First-principles data

non-crystalline InGaZnO4 formed by cooling at 270 kelvin per picosecond, O atom (bonded to 1 Ga and 2 Zn; 2.79 Å from the defect) at an O vacancy holding one H (charge +1; as H on metal; the missing O was bonded to 1 In, 1 Ga and 2 Zn; nearest metals Ga at 1.9 Å, In at 2.2 Å, Zn at 2.3 Å, Zn at 2.5 Å and Zn at 3.6 Å) | r²SCAN (remark: such values missed their lab check; a learned potential made the glass; includes a lasting rearrangement of the glass; the sign means little, as η is near 1) | ¹⁷O C_Q: 5.03 MHz | asymmetry parameter η of the electric field gradient tensor: 1